Computed values

Calculations on H$_{\mathrm{C}}$ in 4H-SiC (4H, C k site, -1 charge state, off-center H, free-carrier scattering neglected, directionally averaged) with PBEsol (partly with r2SCAN force constants) + T-matrix and Boltzmann transport (remark: the same calculation in r2SCAN missed its lab check on dopants that give free carriers; the defect's scattering is probably a little low; rough, as it's largely extrapolated to long waves; from a small supercell, whose images affect the defect strongly; rough, as a distortion around the defect is nearly unstable) yield a lattice thermal conductivity at 300 K (1e21 defects/cm³) of 28.7 W/(m K).